DFT results

The (01-18) surface plane of rhombohedral Y2Ni2Se [R-3m, #166] was studied in r²SCAN, where its surface energy γ equals 1.17 J/m^2.